Computed values

## oxygen-vacancy–hydrogen complex near the interface of an amorphous ZrO$_{2}$ film on amorphous Al$_{2}$O$_{3}$, within non-crystalline Al$_{2}$O$_{3}$, 0.9 Å from interface no. 1
r2SCAN meta-GGA results
remark: one site in one model; includes a wider rearrangement of the stack; not checked against measurements
energy to release H to an interstitial site 4.7 Å into amorphous Al$_{2}$O$_{3}$, Fermi level at the CBM of amorphous ZrO$_{2}$: 0.31 eV